Calculated properties

Crystal & Case & Functional & Remark & Result \\
\hline
the aqueous cleavage of the Si-O bond of Si(OH)2F-OSi(OH)3 (a cluster model of SiO2) by HF with H3PO4 & 3 further explicit waters, etchant at 1 mol/L, its parts already together, associative path & LC-ωPBE-D3(BJ)/SMD//B3LYP-D4 & this method missed its lab check; the change with temperature is unreliable & log10 k (Eyring, per bond, k in s⁻¹, 80 °C, 1 M preassociated etchant) 3.7; log10 k (Eyring, per bond, k in s⁻¹, 160 °C, 1 M preassociated etchant) 3.0 \\
the aqueous cleavage of the Ge-O bond of GeCl3-OGeH3 (a cluster model of GeO2) by HF & 3 further explicit waters, etchant at 1 mol/L, associative path & LC-ωPBE-D3(BJ)/SMD//B3LYP-D4 & this method missed its lab check; the change with temperature is unreliable & log10 of the per-bond transition state theory rate in s⁻¹ at 80 °C in 1 M etchant 4.1 \\